[r2SCAN] TaNbNi4Ir2 [No. 38]: volume = 13.1 Å³/atom
[r2SCAN] Rb2KFe2S4 [No. 63]: magnetic moment = 0.00 μB/atom
[PBE] B3P3N8 [P-6]: bulk modulus = 268 GPa
[r2SCAN] UIrPtGaSi [No. 129]: computed band gap = 0.00 eV